{"formula": "VRhSn", "sg": "F-43m", "case": "on the lattice of TaRhSn", "xc": "r2SCAN meta-GGA", "remark": "without LO-TO splitting", "maximum zone-center phonon frequency (no LO-TO splitting) [1/cm]": 197}
{"formula": "BaAg2AlS4", "sg": "I222", "xc": "PET-OMAD-S (machine-learned potential)", "softest optical mode frequency at q = 0 (negative if unstable) [1/cm]": 45.45}